* Ba2PbAs2 [Cmc2_1, no. 36]: MACE-MPA-0 (machine-learned potential) (remark: without LO-TO splitting) ω_max(Γ) 144 cm-1
* SnGeSi2O8 [Pmmm, no. 47], +0.5% uniaxial deformation along [010]: MACE-MPA-0 (machine-learned potential) volume per atom 9.6 Å3/atom
* SnGeSeTe [P4/mmm]: DFT (LDA) formation energy from the elements -0.18 eV/atom
* CuCo5S8 [F-43m, no. 216]: vdW-DF-C09 formation energy from the elements -0.67 eV/atom